First-principles data

LAK on r2SCAN geometries predicts that an O atom (bonded to 1 In, 2 Ga and 1 Zn; 3.44 Å from the defect) at interstitial H (charge +1; as a hydroxyl; nearest metals In at 2.3 Å, Ga at 2.6 Å, In at 2.6 Å, In at 2.7 Å and Ga at 2.9 Å) in non-crystalline In–Ga–Zn oxide with [In]:[Ga]:[Zn] = 2:2:1 (remark: such values missed their lab check; a learned potential made the glass) has a quadrupole coupling C_Q of ¹⁷O of 2.98 MHz.